Simulation summary

[optB88-vdW//r2SCAN+rVV10] bare W(110), reaction MoOCl4 → MoCl2* + O* + Cl* + Cl* (in which further bonds part too), 1.13 nm² cell (remark: not checked against measurements): reaction energy (from the separated reactants to the adsorbed products, with the surface annealed) = -7.69 eV
[rev-vdW-DF2] surface reaction CH3N_ads → CH2N_ads + H_ads on tetragonal MoSi2(110) terminated by both Mo and Si atoms (remark: not checked against measurements): reaction energy (each species adsorbed separately) = 0.33 eV
[r2SCAN+rVV10//rev-vdW-DF2] the reaction SiH2OCH(CH3)2* → CH3CH(CH3)O* + SiH2* on Si-terminated C54-TiSi2(111) (remark: not checked against measurements): reaction energy (each species adsorbed separately) = 0.13 eV
[rev-vdW-DF2] reaction Ti(N(CH3)2)2(NH3)* → Ti(N(CH3)2)2* + NH3* on N/Ti-terminated TiN(100) (remark: this method puts whole depositions too far uphill): reaction energy (each species adsorbed separately) = 0.02 eV